{"formula": "ZrTeSe₄", "sg": "#12", "case": "neutral Te vacancy, supercell size: 36 atoms", "xc": "HSE06+D3(BJ)", "remark": "doubtful: the cell, or its vacuum, may be too small for this result", "calculated width of the largest electronic gap close to E_F [eV]": 1.104, "calculated ε(lowest unoccupied) − ε(highest occupied) [eV]": 1.104}
{"formula": "CdS(010) slab", "sg": "#59", "case": "6.4 Å thick", "xc": "DFT-HSE06", "calculated minimum direct band gap [eV]": 2.660, "expt.": "bulk CdS (wurtzite, P63mc): band gap = 2.41 eV (direct)"}
{"formula": "α-V₂O₅", "sg": "#59", "case": "vanadium-site Mn, sublattice concentration 1/8", "xc": "DFT-r2SCAN", "remark": "doubtful", "maximum atom-resolved spin moment [μB]": 1.613}
{"formula": "ordered Hg₀.₅Zn₀.₅O(110) slab", "sg": "#122", "case": "8.8 Å thick", "xc": "DFT-PBEsol", "E_vac − E_CBM [eV]": 4.93}
{"formula": "Rb₂Li₄Br₅Cl", "sg": "#5", "xc": "DFT-r2SCAN", "volume per atom [A^3/atom]": 26.9}
{"formula": "BaSnBi₂", "case": "(001) surface slab, ≈9-Å-thick layer with the outermost Bi substituted by As, indices in the ordered crystal's lattice basis", "xc": "DFT-PBEsol", "average nearest-neighbor distance [Å]": 2.956, "nearest-neighbor distance between a substituted site and the rest of the film [Å]": 2.801}
{"formula": "FeCoZn", "sg": "I4mm", "case": "(100) surface, 11.4 Å film", "xc": "HISS", "remark": "doubtful: the cells may be in different spin or electronic states, so their differences needn't come from the stated change", "magnetic moment per atom [Bohr magnetons per atom]": 1.66}
{"formula": "Sc₄ZrAg₅(110) slab", "sg": "#123", "case": "9.5 Å thick", "xc": "MACE-MPA-0 (machine-learned potential)", "γ_surf [J/m^2]": 1.10}